[r2SCAN molecular dynamics] clean Cu(111), one impact of a neutral 5 eV F atom, normal incidence, aimed 0.1 Å from the topmost Cu atom, impact parameters 0.10 Å to top-layer Cu and 1.36 Å to Cu lying 2.1 Å below the top, slab temperature 0 K, depth measured from the topmost host atom (negative above it) (remark: the total energy wasn't well conserved; one trajectory, not a mean): potential energy change at 1.1 fs = -1.91 eV, potential energy change at 8.4 fs = -3.16 eV, potential energy change at 15.2 fs = -2.29 eV, potential energy change at 20.1 fs = 3.44 eV, potential energy change at 29.2 fs = -3.20 eV, potential energy change at 40.9 fs = 0.10 eV
[DD-RSH-CAM] cristobalite-like germanium(IV) selenide (I-42d, tetragonal), vanadium-for-germanium substitution (remark: this method missed its lab check on levels): ZPL position for electron capture by a center of charge 0 = 2.25 eV, reorganization energy for electron capture by the q = 0 defect = 0.41 eV, mean phonon energy of the q → q − 1 electron-capture transition with q = 0 = 28 meV, Huang–Rhys factor S (lower bound, electron capture, q = 0) = 14.7, classical barrier height E_b for radiationless electron capture at defect charge 0 = 2.09 eV, peak emission energy E_em for electron capture at charge 0 (if radiative) = 1.84 eV
[B2GP-PLYP-D3(BJ)//ωB97X-D3(BJ)] gas-phase dissociative electron attachment e⁻ + InMeEt → InEt + CH3⁻ (remark: not checked against measurements): thermochemical threshold at 0 K = 1.10 eV
[rev-vdW-DF2] CH4* → CH3* + H* on Mo(321): breaking C-H bond distance at the TS = 1.43 angstrom, transition-state imaginary-mode wavenumber with immobile slab atoms, sign dropped = 1015 1/cm, net Bader charge on the adsorbate in the activated complex = -0.33 e, ZPE(TS) − ZPE(reactant state) = -0.14 eV
[rev-vdW-DF2//r2SCAN+rVV10] fluorinated w-ZnO(10-10) (11.9 F/nm²), ligand transfer F* + AlCl3 → Cl* + AlFCl2, which hands Cl to a top Zn atom (originally bonded to 4 F and 1 O), 1.34 nm^2 surface supercell (remark: r2SCAN+rVV10 missed its lab check on barriers; a higher saddle may lie on the way; a lower path may exist; other bonds change too; the surface is metastable, as it has a lower form): E_a (relative to an intermediate) = 0.54 eV, ΔE_TS (relative to the separated reactants) = -1.67 eV, reverse activation energy from an intermediate = 1.42 eV, overall barrier height with desorption, max(E_j − E_i) for state j after state i = 2.39 eV
[r2SCAN+rVV10//rev-vdW-DF2] the reaction Ru(C2H5)Cp(CO)2* + H* → Ru(C2H5)(CO)2* + CpH* on Ru(10-15) (remark: this method puts whole depositions too far uphill): reaction energy E_rxn, non-interacting separate adsorbates = -1.54 eV
[optB88-vdW//rev-vdW-DF2] reaction AlF* + H* → Al* + HF* on Al/Rh-terminated RhAl(110) (remark: this method puts whole depositions too far uphill): reaction energy E_rxn, non-interacting separate adsorbates = 2.50 eV
[r2SCAN-D4//ωB97X-D3(BJ)] gaseous MoCl4(OiPr), name: tetrachloro(isopropoxo)molybdenum (remark: not checked against measurements; the ion is at best metastable): adiabatic ionisation energy = 8.10 eV
[transition-state theory on RPBE//r2SCAN+rVV10] Cl-passivated Si(001)-(2×1) with −3.0% biaxial in-plane strain, reaction SiH4(g) + Cl* → H* + SiH3Cl(g) (exchange with a surface group; the two bonds swap partners) at a surface Si atom, periodic surface cell, 2.22 nm² (remark: not checked against measurements): log10 of the gas-surface reaction rate in s⁻¹ per free site at a reactant gas pressure of 1 Torr and 400 °C = -14.5, log10 of the gas-surface reaction rate in s⁻¹ per free site at a reactant gas pressure of 1 Torr and 600 °C = -10.5, log10 of the gas-surface reaction rate in s⁻¹ per free site at a reactant gas pressure of 1 Torr and 800 °C = -7.9, log10 of the gas-surface reaction rate in s⁻¹ per free site at a reactant gas pressure of 1 Torr and 1000 °C = -6.1
[ωB97M-V/SMD//B3LYP-D4] Si–O bond cleavage in Si(OSiH3)F2-OSiH3 (SiO2 cluster model) by HF2⁻ and NH4⁺ in aqueous solution, with 3 extra water molecules treated explicitly, 1 mol L⁻¹ preassembled etchant, via an associative pathway (remark: this method missed its lab check; the change with temperature is unreliable): effective activation Gibbs energy at 80 °C (maximum rise above the lowest preceding minimum, reactants included) = 39.7 kJ/mol, log₁₀(k_TST/s⁻¹) per bond (80 °C, [preassociated etchant] = 1 M) = 7.0
[rev-vdW-DF2 on r2SCAN+rVV10 geometries] porous organosilicate glass (SiCOH) with two methyl groups to three Si (modelled as Si27C18O45H54), reaction Si-O + H2 → Si-H + H-O of one molecule with one Si-O bond, at one 1.61 Å bond picked as typical, with the attacked Si bonded to 4 O, and the leaving O to 2 Si at an angle of 143° to the bond (remark: not checked against measurements; the glass is a bond-switching model): reactant complex energy with respect to the isolated molecule and the empty glass = -0.08 eV
[transition-state theory on r2SCAN+rVV10] a-Si3N4 with an areal density of 4.3 per nm² for NH2 and 4.3 per nm² for NH, reaction Mo(CO)6 → MoC6O6(NH2)* (in which the surface's Si-N bond parts, with what it took from the surface in brackets) at a full inhibitor layer of butylamine (bound by BuNH2 → C4H11N*; 1.7 per nm²), less one molecule per cell,, 1.16 nm² slab cell, gas phase at 10 Pa (remark: not checked against measurements; its edge-sharing tetrahedra may be unusually reactive; one patch of a glass that a learned potential made; the slab has a lower form; with estimated vibrations): log10 of the net turnover frequency in s⁻¹ at 150 °C, neglecting competing reactions = -10.7, log10 of the net turnover frequency in s⁻¹ at 250 °C, neglecting competing reactions = -9.0, log10 of the net turnover frequency in s⁻¹ at 350 °C, neglecting competing reactions = -7.9
[r2SCAN-D4/SMD//B3LYP-D4] aqueous reaction of HF with Si(NH2)2F–NHSiH3 (a molecular model of silicon nitride) to cleave the Si–N linkage, 3 additional explicit water molecules, 1 M etchant, associative pathway, not the lowest path found (remark: this method missed its lab check; ωB97M-V's Si-N barriers are far below those from measured etch rates): effective activation Gibbs energy at 25 °C (maximum rise above the lowest preceding minimum, reactants included) = 66.1 kJ/mol
[r2SCAN + defect scattering theory] HfSi2 (hafnium disilicide) (Cmcm, orthorhombic) (remark: not checked against measurements): residual resistivity per at.% excess Si in the dilute limit, with Hf vacancies as the compensating defect = 59.7 micro-ohm cm
[CCSD(T)//ωB97X-D3(BJ)] O atom elimination from ReO3F upon gas-phase electron capture to leave the ReO2F⁻ anion (remark: not checked against measurements; a large triples correction): thermochemical threshold at 0 K = 3.74 eV
[r²SCAN] O-vacancy defect near the Al2O3–In0.5Ga0.5As(001) (cation-terminated) interface, 5.8 Å into the amorphous Al2O3 from interface 2, the lower cation-terminated (001) face of In0.5Ga0.5As against Al2O3, at a site bonded to 3 Al, Fermi level at the VBM of In0.5Ga0.5As, against O2 molecules (remark: one site in one model; not checked against measurements): formation energy (q = 0) = 6.53 eV
[ωB97X-D3(BJ)] gaseous WCl5(OMe2)⁺, singlet, cation of: pentachloro(dimethyl ether)tungsten: zero point energy (ZPE) = 2.475 eV
[HSE] monoclinic zirconium(IV) oxide, cobalt-for-zirconium substitution (remark: this method missed its lab check on levels): ZPL position for electron capture by a center of charge -1 = 3.19 eV, reorganization energy for electron capture by the q = -1 defect = 0.98 eV, mean phonon energy of the q → q − 1 electron-capture transition with q = -1 = 74 meV, Huang–Rhys factor S (lower bound, electron capture, q = -1) = 13.3, classical barrier height E_b for radiationless electron capture at defect charge -1 = 1.24 eV, peak emission energy E_em for electron capture at charge -1 (if radiative) = 2.21 eV
[r2SCAN+rVV10] amorphous SiO2 film surface with an areal OH density of 4.1/nm², reaction O-[C3H9Si]* + Ru(acac)2(CO)2 → O-Ru(acac)(CO)2* + [C3H9Si]acac (Ru(acac)2(CO)2 = bis(acetylacetonato)dicarbonylruthenium) at a full inhibitor layer of (dimethylamino)trimethylsilane (bound by SiMe3(NMe2) + H* → SiC3H9* + C2H7N; 2.8 per nm²), simulation cell cross-section 1.45 nm² (remark: not checked against measurements; from a constrained structure, not a true saddle; one patch of a glass that a learned potential made; the slab has a lower form): saddle-point energy relative to the isolated reactants = 3.06 eV, surface reaction barrier starting from the adsorbed state = 3.87 eV
[RPBE] InP (indium monophosphide) (F-43m, cubic), under (111)[-1-12] shear, all other stress components relaxed (remark: not checked against measurements; in r2SCAN an instability sets in before the peak): critical engineering shear strain at the stress peak = 31.5 %
[ωB97M-V/SMD//B3LYP-D4] the aqueous oxidation of the Ge-H bond of Ge(GeH3)F2-H (a cluster model of germanium) by H2O2, 3 further explicit waters, etchant at 1 mol/L, multistep oxidation (remark: this method missed its lab check; probably too high, as this functional overestimates saddles with a long O-O bond): Gibbs free energy of TS2 (H–O bond formation, Ge–H and O–O bond cleavage) relative to the separated reactants at 25 °C = 134.0 kJ/mol
[transition-state theory with Eckart tunneling on PBE0-D3(BJ)//ωB97X-D3(BJ)] the gas-phase reaction MoO2Br2 + SiH3OH → MoO(OSiH3)(OH)Br2, second reactant: a molecular model of a lone silanol, in its smallest model; surface modeled: silica (remark: not checked against measurements): log10 rate constant (cm3 molecule-1 s-1, 100 °C, high-P limit) = -22.6, log10 rate constant (cm3 molecule-1 s-1, 200 °C, high-P limit) = -21.2, log10 rate constant (cm3 molecule-1 s-1, 300 °C, high-P limit) = -20.1, log10 rate constant (cm3 molecule-1 s-1, 400 °C, high-P limit) = -19.3
[r2SCAN-D4//ωB97X-D3(BJ)] ionizing collision of an electron with a free C6F12O molecule producing CF3CF2C(O)C(CF3)2 + F⁺ + 2e, parent molecule: perfluoro(2-methyl-3-pentanone): thermochemical threshold at 0 K = 21.74 eV
[HSE] wurtzite aluminium nitride (P6_3mc, hexagonal), arsenic-for-nitrogen substitution, S = 1/2 center, net charge +1, symmetry ~C3v: total spin population on the Al atoms = 0.15 electrons, total spin population on the As atoms = 0.50 electrons, total spin population on the N atoms = 0.36 electrons